Calculated properties

LC-ωPBE run on regular network Si-O bond near the interface of a-InGaZnO4 with an a-SiO2 overlayer, 0.4 Å into the amorphous InGaZnO4 from interface 1, total charge 0, reaction: among the atoms of Si-O + a free H atom, a step that breaks In-O, In-O and Zn-O and forms In-O, Zn-O, Zn-O and O-H (remark: one path at one site in one model; a more direct path may be much lower; not checked against measurements) finished: energy of the transition state relative to the neutral site alone and a free H atom = 0.80 eV
DFT-r2SCAN run on V_O near the orthorhombic Hf0.5Zr0.5O2(100)/amorphous SiO2 interface, 1.8 Å into the amorphous SiO2 from interface 1, total charge 0, reaction: Si-Si + a free H atom → Si• + H-Si, or a bridge of H (remark: one path at one site in one model; an end point may not be fully relaxed; may include a change elsewhere in the stack; more than one step, with one saddle converged; not checked against measurements) finished: energy of the transition state relative to the neutral site alone and a free H atom = -0.01 eV